Computed values

According to r2SCAN meta-GGA, tetragonal NiPtSi (space group P4_2/mmc, tetragonal) has a mean atomic volume of 13.9 A^3/atom.
At the SCAN+rVV10 level, InGaAl2As2Sb2 (space group P2) shows a mean atomic volume of 26.9 A^3/atom.
According to r2SCAN+D3(BJ), Cd2MgZnS2Se2 (space group Pm) has a mean atomic volume of 24.4 A^3/atom.
At the DFT-LDA level, monoclinic MgC2 (space group C2/m, monoclinic) shows a mean atomic volume of 11.4 A^3/atom.
According to r2SCAN+rVV10+SOC, monoclinic Al4GaSb5 (space group Cm, monoclinic) has a mean atomic volume of 29.0 A^3/atom.
At the SevenNet-0 (machine-learned potential) level, rhombohedral Sc2GeSnO6 (space group R3, rhombohedral) shows a mean atomic volume of 12.9 A^3/atom.
According to r2SCAN+SOC, hexagonal Mg5Sr (space group P6/mmm, hexagonal) has a mean atomic volume of 27.9 A^3/atom.
At the DFT (PBEsol) level, CsHF (space group C2/m) (-1.5% uniaxial strain along [100]) shows a mean atomic volume of 22.6 A^3/atom.
According to N12, hexagonal AlWNb2C2 (space group P6_3mc, hexagonal) has a mean atomic volume of 12.7 A^3/atom.
According to vdW-DF-C09, rhombohedral Bi4Ba3O9 (space group R32, rhombohedral) has a mean atomic volume of 18.8 A^3/atom.
According to HSE06 hybrid DFT, SrMgIn4Pd2 (space group Immm) has a mean atomic volume of 23.2 A^3/atom.
At the PBEsol+D4 level, MgZn4O5 (space group R3m) shows a mean atomic volume of 11.6 A^3/atom.
At the r2SCAN meta-GGA level, Ge3Si7 (space group R3m) shows a mean atomic volume of 20.9 A^3/atom.
At the HSE12s level, cubic GaAgRhMg (space group F-43m, cubic) shows a mean atomic volume of 15.3 A^3/atom.
According to PET-OMAD-S (machine-learned potential), tetragonal ZnHgTe2 (space group I-42d, tetragonal) (at 4.5 GPa) has a mean atomic volume of 28.6 A^3/atom.
According to PET-OMat-S (machine-learned potential), rhombohedral Al2In3PSb4 (space group R3m, rhombohedral) (+1% biaxial strain in the (0001) plane) has a mean atomic volume of 32.3 A^3/atom.